Simulation summary

| compound | case | theory | remark | Ru 3d5/2 CLS relative to the substrate component [eV] |
|---|---|---|---|---|
| pristine RuAl (110) facet | surface Ru atom (bonded to 6 Al and 4 Ru, and to As of the adsorbate; 0.1 Å above the adsorbate-free surface's top heavy atom) beside intact adsorbed AsH3, at a coverage of 1.00/nm² | PBEsol ΔSCF on r²SCAN+rVV10 geometries | its lab check passed, but had no case like this; at best metastable, as a reacted form is lower | 0.19 |